[r2SCAN+D4] ZnW₂O₅Cl₄ (I-4m2) (remark: or more): electron effective mass in the heaviest direction = 50 m_e
[DFT (PBE)] CaAu2Al (P63/mmc), element: Al: V_zz(Al) = 3.32 10²¹ V/m², η_Q(Al) = 0.00, ²⁷Al nuclear quadrupole coupling constant C_Q = 11.76 MHz, highest nuclear quadrupole resonance frequency of ²⁷Al = 3.53 MHz
[r2SCAN+rVV10] CuScS₂ (Pnma): ρ = 3.99 g/cm^3, E_compound − E_competing phases = 11 meV/atom, energy of cohesion = 5.12 eV/atom
[r2SCAN+rVV10] K₂TlInTe₄ (I-42m): formation energy from the elements = -0.77 eV/atom
[r2SCAN meta-GGA] Si3O4NCl (Cm): formation energy from the elements = -2.44 eV/atom
[r2SCAN+rVV10] LiBa₂AgAs₂ (P-6m2): magnetization M = 0.00 μB per atom
[r2SCAN+rVV10 with independent particles and r2SCAN+rVV10's gap, at long wavelengths] SbSBr (antimony sulfobromide) (Pnma): IPA birefringence Δn(0) in the static limit = 0.472, zero-frequency IPA refractive index n(0) = 2.96
[r2SCAN meta-GGA] MnCrS₂ (Pmmn): magnetization M = 0.00 μB per atom
[DFT (PBEsol)] Sr₃Ga₃Si₂AsO₁₄ (P321): mean atomic volume = 12.6 Å^3/atom
[r2SCAN meta-GGA] NiSb₂ (nickel diantimonide) (Pa-3): formation energy from the elements = -0.15 eV/atom [measured: NiSb2 (ε, Pnnm): formation enthalpy = -74.1 kJ/mol]
[HSE06 hybrid DFT] CaCuAs (P63/mmc): calculated direct gap E_g^dir = 1.21 eV
[vdW-DF3-opt2] AgMgCl₃ (R-3): formation energy from the elements = -1.46 eV/atom